Simulation summary

* clean a-InGaZnO4 slab, surface Ga atom (bonded to 4 O, and to N of the adsorbate; 1.9 Å below the adsorbate-free surface's top heavy atom) beside intact adsorbed SiH(NMe2)3, coverage 0.86 per nm²: r²SCAN ΔSCF on r²SCAN+rVV10 geometries (remark: its lab check passed, but had no case like this; one small patch, and a learned potential made the glass; at best metastable, as a reacted form is lower; a bond of the surface opens) core-level Ga 2p3/2 binding-energy shift (relative to the substrate's own line) -0.06 eV, initial-state part of the Ga 2p3/2 shift (relative to the substrate's own line) -0.15 eV, final-state (screening) part of the Ga 2p3/2 shift (relative to the substrate's own line) 0.09 eV